DFT results

formula & symmetry & case & functional & remark & principal ²⁷Al hyperfine value (smallest in size) [MHz] & principal ²⁷Al hyperfine value (middle in size) [MHz] & principal ²⁷Al hyperfine value (largest in size) [MHz] \\
\hline
wurtzite AlN & P6$_3$mc, no. 186 & Y replacing Al, charge +1, spin 1/2, about Cs symmetry, nucleus: Al with 4 N at 1.86 to 1.90 Å, 5.27 Å from the atom with the most spin, mean of 2 alike & HSE06 & the isotropic part lacks core polarization & 2.11 & 2.33 & 2.70 \\